{"formula": "orthorhombic Hg2Mg2STe2Se", "sg": "Amm2, no. 38", "xc": "vdW-DF-cx", "conduction-band effective mass [m₀]": 0.08}
{"formula": "YZr2NbO8", "sg": "I-4", "xc": "r2SCANh", "calculated E_gap [eV]": 4.77}
{"formula": "Cr2Mn3Al", "sg": "P4/mmm", "case": "at 20 GPa", "xc": "WC", "electronic DOS in a window of about ±0.2 eV centered on the Fermi energy [states/eV per atom]": 0.639}
{"formula": "rhombohedral magnesium aluminum titanium oxide MgAl2TiO6", "sg": "R3, no. 146", "xc": "DFT-PBEsol", "harmonic average of the effective mass of holes over crystal directions [m₀]": 1.844, "shear modulus (VRH average) [GPa]": 109.3, "Young's modulus (Voigt–Reuss–Hill average) [GPa]": 278.9, "C11 [GPa]": 384.8, "C12 [GPa]": 164.3}
{"formula": "tetragonal Ca2SSe", "sg": "P4/mmm, no. 123", "case": "-0.75% (001) biaxial strain", "xc": "PET-OMat-S+D3(BJ) (machine-learned potential)", "cell volume per atom [Å³ per atom]": 23.6}
{"formula": "zinc-blende SiGe", "sg": "F-43m", "xc": "DD-r2SCANH", "calculated E_gap [eV]": 1.11, "lab value": "Si0.5Ge0.5 (alloy, amorphous): optical gap = 1.43 eV (film, hydrogenated a-Si,Ge:H, about 50 at.% Ge, magnetron sputtered, Tauc plot)"}
{"formula": "MgV2Te4", "sg": "C2/m", "xc": "DFT-HSE06", "net magnetic moment μ [μB per atom]": 0.57}
{"formula": "orthorhombic lithium iron fluoride LiFeF4", "sg": "Cmmm, no. 65", "case": "uniaxial strain ε = +0.8% along [100]", "xc": "DFT-HSE06", "frequency of the highest optical mode at Γ in the computed cell [cm^-1]": 543.7, "largest on-site spin moment [μ_B]": 4.228, "E(ε) − E(0) [meV per atom]": 0.357, "uniaxial stress (tension positive) [GPa]": 1.277}
{"formula": "tetragonal SnAuAgIn intermetallic", "sg": "P4_2/mmc, no. 131", "xc": "DFT-PBEsol", "electronic DOS in a window of about ±0.2 eV centered on the Fermi energy [states/eV per atom]": 0.391}
{"formula": "rhombohedral Mg2Cu3S4Te", "sg": "R3m, no. 160", "case": "uniaxial strain ε = -3% along [0001]", "xc": "DFT-r2SCAN", "cell volume per atom [Å³ per atom]": 20.7}
{"formula": "trigonal AlSiCN", "sg": "P3m1, no. 156", "case": "uniaxial strain ε = -2.4% along [11-20]", "xc": "DFT-r2SCAN", "calculated smallest direct gap [eV]": 4.716}
{"formula": "rhombohedral cadmium mercury telluride Cd2Hg5Te7", "sg": "R3m, no. 160", "xc": "DFT-HSE06", "calculated E_gap [eV]": 0.23}